| formula | case | method | remark | result |
|---|---|---|---|---|
| the gas-phase silylation Pt(acac)2 + SiH4 → Pt(SiH3)(acac) + Hacac | Hacac: acetylacetone (enol), acac: acetylacetonate | ωB97X-D3(BJ) | a species has a lower, rearranged form | r_Pt–Si (new bond in product 1) 2.13 angstrom; MBO of the newly formed Pt–Si bond in product 1 1.51; q_Pt (Hirshfeld, product 1) 0.11 e |
| gas-phase formation of Pt(SiH3)Cl(CO)2 and SiH3Cl from PtCl2(CO)2 and Si2H6 by silylation | - | ωB97X-D3(BJ) | - | r_Pt–Si (new bond in product 1) 2.36 angstrom; MBO of the newly formed Pt–Si bond in product 1 0.83; q_Pt (Hirshfeld, product 1) 0.20 e; d(Si–Cl) of the new bond in the second product 2.05 angstrom; Si–Cl Mayer bond order in the second product (new bond) 1.13; Hirshfeld charge on Si in the second product 0.34 e |